Simulation summary

Task: estimate the r²SCAN+rVV10 result for the reaction H2O → OH* + H* (dissociative adsorption) on bare GaAs(110) (1.35 nm² cell).
Answer: Bader atomic charge Q(Ga) of the reacting atom in the transition-state structure 1.02 e, Bader atomic charge Q(As) of the reacting atom in the transition-state structure -0.53 e, Bader atomic charge Q(O) of the reacting atom in the transition-state structure -1.17 e and Bader atomic charge Q(H) of the reacting atom in the transition-state structure 0.11 e

Q: What does r²SCAN+rVV10 give for the reaction OH* + N2H4 → NHNH2* + H2O (surface group's replacement) on hydroxyl-covered β-Ga₂O₃(010) surface bearing 5.8 terminal and 5.8 bridging OH groups nm⁻² (1.37 nm² slab cell)?
A: The Bader atomic charge Q(Ga) of the reacting atom in the transition-state structure is 1.98 e, the Bader atomic charge Q(O) of the reacting atom in the transition-state structure is -1.26 e, the Bader atomic charge Q(N) of the reacting atom in the transition-state structure is -0.89 e and the Bader atomic charge Q(H) of the reacting atom in the transition-state structure is 0.60 e.